Computed values

## amorphous HfO2 with 6.7 OH per nm², reaction [C6H5N]H* + ZnEt2 → [C6H5N]ZnEt* + C2H6 (ZnEt2 = diethylzinc) at a full inhibitor layer of aniline (bound by aniline + OH* → C6H6N* + H2O; 4.2 per nm²), 1.19 nm² cell, gas at 10 Pa
transition-state theory on optB88-vdW//r2SCAN+rVV10 results
remark: not checked against measurements; one patch of a glass that a learned potential made; with estimated vibrations
base-10 logarithm of the per-site net rate in s⁻¹ at 150 °C, assuming no competing reactions: -14.7
base-10 logarithm of the per-site net rate in s⁻¹ at 250 °C, assuming no competing reactions: -12.2
base-10 logarithm of the per-site net rate in s⁻¹ at 350 °C, assuming no competing reactions: -10.6